Computed values

hybrid DFT (HSE06) gives intermetallic Ti$_3$Ru [Cmcm] a calculated VBM–CBM gap of 0.00 eV.